Calculated properties

| compound | symmetry | system | method | surface energy γ [J m⁻²] |
|---|---|---|---|---|
| HfAl2Ge2 | P-3m1 | (01-12)-oriented surface | DFT (r2SCAN) | 0.75 |